Calculated properties

Q: What does LDA give for a neutral As-site vacancy (VAs) (site 1 of 3) in orthorhombic Ta₂Nb₄As₃P₃ in Imm2, no. 44 (48 atoms per supercell, pure elements as reference) (remark: doubtful: it includes the strain energy of another functional's geometry)?
A: The defect formation enthalpy ΔHf is 4.5 eV.

Task: estimate the HSE12s result for a neutral Cu antisite on the Fe site (CuFe) in A-site-ordered perovskite LaFe₄Cu₃O₁₂ (supercell of 40 atoms) (remark: doubtful: the run may have ended in a false, metastable or unconverged electronic or spin state).
Answer: net magnetic moment of the simulation cell (spin only) 25 μ_B

Q: What does HISS+SOC give for the (11-20) rhombohedral ZnGa₄As₄S surface in R3m, no. 160 (7.9 Å thick layer)?
A: The conduction band minimum below the vacuum level is 3.7 eV.

Task: estimate the HSE06 result for Sb at the Cr position (SbCr) (8-fold site) in tetragonal Mo₄Cr₃ in I4/mmm, no. 139 (1 out of 15).
Answer: D(E) averaged from about 0.4 eV below to about 0.4 eV above EF 0.481 states/eV per atom

Task: estimate the r2SCAN result for the (110) tetragonal Ta₅Ru surface in P4/mmm, no. 123 (9.1 Å thick layer).
Answer: theoretical band gap 0.0 eV

Task: estimate the LDA result for orthorhombic TiTaMo₂ in Cmcm, no. 63.
Answer: D(E) averaged from about 0.2 eV below to about 0.2 eV above EF 1.256 states/eV per atom

In experiments on TeO2 (paratellurite, P41212), the refractive index is 2.41 (single crystal).
Task: estimate the G0W0+BSE result for orthorhombic TeO₂ in Pmc2₁, no. 26.
Answer: R(589 nm) 15.97 % and index of refraction n for 589 nm light 2.331

Task: estimate the HSE06 result for triclinic Zn₃P₂O₈ in P-1, no. 2.
Answer: hole eff. mass (directional harmonic avg.) 1.670 m_0 and median optical transition energy 13.64 eV

Q: What does HLE16 give for trigonal CaInVF₆ in P312, no. 149?
A: The largest local spin magnetic moment μ_spin is 2.108 μ_B.

Task: estimate the r²SCAN+D3(BJ) result for I at the S position (IS) (3-fold site) in rhombohedral Bi₃S₄ in R-3m, no. 166 (1 out of 16).
Answer: energy of substitution 0.5 eV

Q: What does HSE06 give for Sn2Ge2BSi7 in P1 (close pair)?
A: The theoretical occupied-unoccupied gap is 0.000 eV.

Q: What does r2SCAN give for the (10-10) surface of Zr3Rh2PdAl3 in P-62m (12.3 Å film)?
A: The mean nearest-neighbour (NN) spacing is 2.633 Å, the slab thickness between the outermost nuclei is 10.78 Å and the shortest nearest-neighbor distance is 2.539 Å.